Computed values

| Crystal | Symmetry | Functional | Shear elastic modulus [GPa] | Young's modulus of elasticity [GPa] |
|---|---|---|---|---|
| TiTeO5 | P21/c | DFT-r2SCAN | 84 | 209 |